Task: estimate the r2SCAN+rVV10 result for Pnma TiB(001) on F-43m BAs(100).
Answer: d_min (film–substrate) 1.82 angstrom

Task: estimate the r2SCAN+rVV10 result for Ga(010) on KCl(001) (rock salt structure).
Answer: interlayer distance at the interface 3.71 angstrom

Task: estimate the r2SCAN+rVV10 result for a CuAl2 (101) (I4/mcm)/Rh2P (100) (Fm-3m) junction, fit 2.
Answer: work of separation 4.83 J m⁻², d_min (film–substrate) 2.39 angstrom and V_CPD -0.143 eV

Q: What does r2SCAN+rVV10 give for a TiN (100) (Fm-3m)/Y2Si2O7 (010) (C2/m) junction?
A: The d_min (film–substrate) is 2.26 angstrom and the interfacial dipole is 0.758 eV.

Q: What does r2SCAN+rVV10 with HSE06 band edges give for CaMg2As2 (10-11) (P-3m1)/CuGaSe2 (101) (I-42d)?
A: The hole barrier from CaMg2As2 into CuGaSe2 is 0.715 eV and the electron barrier from CuGaSe2 into CaMg2As2 is 1.19 eV.

Task: estimate the r2SCAN+rVV10 result for Fm-3m TaC(100) on R-3m PtCoO2(11-20).
Answer: work of separation 2.32 J m⁻², d_min (film–substrate) 2.13 angstrom and V_CPD -1.21 eV

Q: What does r2SCAN+rVV10 give for an Al (100) (Fm-3m)/Li3NbO4 (100) (I-43m) junction (remark: this method failed a lab check: work of separation)?
A: The work of separation is 0.624 J m⁻².

Q: What does r2SCAN+rVV10 give for a MoS2 (0001) (P63/mmc)/GdGaO3 (110) (Pnma) junction?
A: The work of separation is 0.406 J m⁻², the d_min (film–substrate) is 2.85 angstrom and the interfacial dipole is -0.164 eV.

Q: What does r2SCAN+rVV10 give for a Nb2GaC (0001) (P63/mmc)/BaAu2P4 (001) (Fddd) junction?
A: The d_min (film–substrate) is 2.48 angstrom.

Task: estimate the DFT (r2SCAN) result for HfMoP (P-62m).
Answer: E_f -1.03 eV atom⁻¹

Q: What does HSE06 with r2SCAN's spin-orbit shift give for a HfS2/Bi2Te2S van der Waals heterostructure?
A: The theoretical band gap Eg of HfS2 is 2.01 eV.

Task: estimate the r2SCAN+rVV10 result for a Na (111) (Im-3m)/TaGe2 (0001) (P6222) junction, fit 3.
Answer: work of separation 1.04 J m⁻², d_min (film–substrate) 2.85 angstrom and V_CPD -1.87 eV

Task: estimate the r2SCAN+rVV10 result for I-42d CuGaTe2(110) on Pn-3m Cu2O(110).
Answer: d_min (film–substrate) 2.00 angstrom

Q: What does r2SCAN+rVV10 give for a Nb3Te (110) (Pm-3n)/Cu (100) (Fm-3m) junction, fit 2?
A: The work of separation is 4.00 J m⁻², the d_min (film–substrate) is 2.57 angstrom and the V_CPD is -0.982 eV.

Q: What does DFT (r2SCAN) give for TiSi2O6 (C2/c)?
A: The volume is 11.6 Å3/atom.

Task: estimate the r2SCAN+rVV10 result for a RbYS2 (10-14) (R-3m)/MoSe2 (0001) (P63/mmc) junction.
Answer: work of separation 0.329 J m⁻², d_min (film–substrate) 3.49 angstrom and interfacial dipole -0.383 eV

Q: What does r2SCAN+rVV10 give for InSiTe3 (2L)?
A: The kn is 39.6 GPa/nm, the shear stiffness per unit area is 12.7 GPa/nm and the interlayer gap between outermost atomic planes is 3.43 angstrom.

Task: estimate the r2SCAN+rVV10 result for a MgS (100) (Fm-3m)/BaZnF4 (110) (Cmc21) junction.
Answer: work of separation 1.05 J m⁻², d_min (film–substrate) 1.95 angstrom and interfacial dipole 0.609 eV

Q: What does r2SCAN+rVV10 give for a Zn2SnO4 (001) (Imma) [spinel (100)]/CuInSe2 (101) (I-42d) junction?
A: The work of separation is 0.745 J m⁻², the d_min (film–substrate) is 1.95 angstrom and the interfacial dipole is -0.369 eV.

Q: What does r2SCAN+rVV10 with HSE06 band edges give for WS2 (0001) (P63/mmc)/Sr3V2O8 (0001) (R-3m)?
A: The hole barrier from WS2 into Sr3V2O8 is 0.371 eV and the electron barrier from Sr3V2O8 into WS2 is -3.36 eV.

Q: What does r2SCAN+rVV10 give for a GaS (0001) (P63/mmc)/Si (110) (Fd-3m) junction?
A: The work of separation is 0.197 J m⁻², the d_min (film–substrate) is 3.39 angstrom and the interfacial dipole is -0.219 eV.

Task: estimate the r2SCAN+rVV10 with HSE06 band edges result for Fm-3m MgS(100) on P-3m1 Ag2BaS2(0001).
Answer: hole barrier from MgS into Ag2BaS2 -0.703 eV and electron barrier from Ag2BaS2 into MgS 1.14 eV

Q: What does r2SCAN+rVV10 give for Pm-3n Nb3Sn(100) on I4/mmm MoSi2(001)?
A: The work of separation is 4.00 J m⁻², the d_min (film–substrate) is 2.41 angstrom and the V_CPD is -1.04 eV.

Q: What does r2SCAN+rVV10 give for Fm-3m LaSe(100) on P21/c La2SiO5(010)?
A: The d_min (film–substrate) is 2.42 angstrom and the interfacial dipole is 0.624 eV.